First-principles data

adsorbed SiHCl<sub>3</sub> on Mo(110)
functional: detailed balance with unit sticking on r2SCAN+rVV10//rev-vdW-DF2
remark: the same calculation in rev-vdW-DF2 missed its lab check on binding energies; some starts fell apart, so it may be short-lived
log10 k<sub>des</sub>(200 °C) in s⁻¹: 8.9
log10 k<sub>des</sub>(300 °C) in s⁻¹: 10.1
log10 k<sub>des</sub>(400 °C) in s⁻¹: 10.9